First-principles data

[HSE06 fit to orders, Monte Carlo] Na2CuCoF7 (C2/c), transition: Néel: Néel temperature from HSE06 energy mapping = 71 K
[r2SCAN+rVV10] antiperovskite Ca₃BiN (#221): K0 = 61 GPa
[r²SCAN] SrCu₄O₃ (#82): density = 5.35 g cm⁻³, energy above the convex hull of competing phases = 93 meV atom⁻¹, atomisation energy per atom = 4.31 eV/atom
[HSE] RbBaNbO₄ (#129): calculated minimum direct band gap = 3.09 eV